First-principles data

scandium iridium oxide Sc2IrO6 (P321, trigonal), gap: HSE06, wavelength: 329, period: 90, width: 27, height: 135; r2SCAN with the gap of HSE06, with independent particles; thin-film refractive index (n) at λ = 329 nm 2.51; film k at 329 nm 1.24